Computed values

Crystal & Method & Remark & Gibbs energy of reaction at 700 K and 1 bar [kJ/mol] \\
\hline
gas-phase reaction SnCp2 → SnCp + Cp & ωB97M-V//PBE0-D3(BJ) & not checked against measurements & 136 \\